| formula | space group | theory | remark | result |
|---|---|---|---|---|
| Mg2SnGeN4(110) surface | Pc, No. 7 | DFT (r2SCAN) | may be polar | specific surface energy 1.93 J/m2 |
| CaCu4P2 | R-3m, No. 166 | DFT (r2SCAN) | - | shear modulus 36 GPa; E-modulus 96 GPa |
| CrB-type ScSi | Cmcm | anisotropic Eliashberg theory in r²SCAN | - | anisotropic Eliashberg Tc (r2SCAN, with any spin-orbit correction) 0.0 K |
| Mg2HgCdSe4 | I-42m | Boltzmann equation in r²SCAN+rVV10 | - | r2SCAN Boltzmann-transport lattice thermal conductivity anisotropy (highest/lowest direction) at 300 K 1.72; lowest principal lattice thermal conductivity at 300 K from the phonon Boltzmann equation with r2SCAN force constants 1.28 W/mK; r2SCAN+vdW average phonon linewidth-to-frequency ratio at 300 K 2.5 %; r2SCAN BTE lattice thermal conductivity at 300 K, averaged over x, y and z 1.90 W/mK |